When the defect complex of As_Si with off-centre C_Ni in NiSi (space group Pnma, no. 62) (MnP-type structure, 96-site supercell) is calculated with RPBE on rescaled r2SCAN geometries (remark: not checked against measurements; may include binding to the vacancy beside C; the interaction reaches far, so further shells and periodic images may matter; only an order of magnitude, with no vibrational entropy), the log₁₀ K_pair at 100 °C (dilute-limit equilibrium ratio of pair concentration to the product of isolated-solute concentrations, all per host atom) is 3.8 and the log₁₀ K_pair at 400 °C (dilute-limit equilibrium ratio of pair concentration to the product of isolated-solute concentrations, all per host atom) is 2.4.